rhombohedral ZnMn2TiO6 (#146); HSE (remark: doubtful); electron effective mass m* 2.49 mₑ
rhombohedral ordered Mg0.5Zn0.5Se (#160), +0.8% (10-10) biaxial strain; GGA-PBEsol; electron effective mass m* 0.13 mₑ
rhombohedral In2GaB2N5 (#160); MS0; electron effective mass m* 0.17 mₑ
α-AgAlO2; WC; electron effective mass m* 0.48 mₑ
tetragonal Cs3TaO4 (#121); HSE; electron effective mass m* 0.48 mₑ
triclinic C6H6AlIO2 (#2); LDA (remark: doubtful); electron effective mass m* 4.50 mₑ
monoclinic NaAgMnTe2 (#8); r²SCAN; electron effective mass m* 1.14 mₑ
triclinic C17H15NO4 (#1); rVV10 (remark: doubtful: the cell isn't fully relaxed); electron effective mass m* 5.26 mₑ
monoclinic C6H4N2O4 (#14), 4.5 GPa; rVV10; electron effective mass m* 2.71 mₑ
monoclinic ordered Cd0.5Mg0.375Zn0.125S0.25Te0.75 (#8), +4.5% shear deformation between [010] and [100]; vdW-DF-C09; electron effective mass m* 0.12 mₑ
InSiTe3, 2D sheet, both in-plane lattice constants changed by +3%; r²SCAN (remark: doubtful: two programs disagree under PBEsol); electron effective mass m* 0.35 mₑ
demicheleite-(Cl) (BiSCl); r2SCAN+D3(BJ); electron effective mass m* 0.67 mₑ